DFT results

arsenopyrite FeAsS / GGA-PBE / CBM effective mass: 2.78 m0
Sr2ScSbO6 in I4/m, on the lattice of Sr2GaSbO6 / GGA-PBE / CBM effective mass: 0.59 m0
Hf4TiGeSi2O16 in P-4m2 / LDA (remark: doubtful) / CBM effective mass: 8.36 m0
Sc4Al3N7 in R-3m / GGA-PBEsol / CBM effective mass: 0.34 m0
SnSiSe4 in P2 / GGA-PBE (remark: doubtful) / CBM effective mass: 1.26 m0
InGa2Al3N6 (indium gallium aluminum nitride) in Cm, +1% uniaxial strain along [001] / GGA-PBEsol / CBM effective mass: 0.22 m0
Ge2Sc2Te5 in P-3m1 / rVV10 / CBM effective mass: 0.52 m0
Ca3SiSe in Imma, -3% biaxial strain in the (001) plane / GGA-PBEsol (remark: doubtful: the gap is so narrow that the bands may be inverted) / CBM effective mass: 0.57 m0
La2Ti2O7 in Cmc21 / LDA / CBM effective mass: 1.47 m0
BiSb3S6 in R3m / LAK / CBM effective mass: 0.25 m0
Mg3Al2N4 (magnesium aluminum nitride) in C2/c, +1% biaxial strain in the (100) plane / LDA / CBM effective mass: 0.26 m0
SbTaCl8 in P2/m / r²SCAN (remark: doubtful) / CBM effective mass: 0.65 m0
Sr2HfSnO6 (strontium hafnium tin oxide) in P4/mmm, at 2 GPa / r²SCAN / CBM effective mass: 0.34 m0
ordered Ge0.25Si0.75 in Cm, -0.5% uniaxial strain along [100] / GGA-PBEsol / CBM effective mass: 0.27 m0
Al3PAs2 in Cmc21, +1.5% uniaxial strain along [010] / RPBE / CBM effective mass: 0.32 m0
Cd2MgWO6 (cadmium magnesium tungsten oxide) in I4/m, on the lattice of Sr2MgWO6 / GGA-PBE / CBM effective mass: 0.29 m0